monoclinic hafnium oxide, tantalum-for-hafnium substitution adjacent to a nitrogen-for-oxygen substitution (Ta_Hf–N_O), O site surrounded by 3 Hf atoms averaging 2.08 Å away, m_tot(q = +3) = 1 μB, m_tot(q = +2) = 0 μB, q = +3 not in its ground-state configuration by DD-r2SCAN (remark: one charge is never the lowest (negative U); the pair isn't bound at some charges; such values missed their lab check) => vertical emission energy for radiative electron capture at charge state +3 3.41 eV, vertical absorption energy for exciting an electron from the defect at charge +2 to the conduction band 6.16 eV
gallium arsenide (GaAs), copper-for-gallium substitution (Cu_Ga), total magnetization (μB): 1 for q = -1, 0 for q = -2 by r²SCAN (remark: such energies were too low in their lab check) => vertical emission energy for radiative electron capture at charge state -1 0.44 eV, vertical absorption energy for exciting an electron from the defect at charge -2 to the conduction band 0.58 eV, E_em^vert (h⁺ capture, initial q = -2) 0.38 eV, vertical absorption energy for exciting a valence band electron to the defect at charge -1 0.52 eV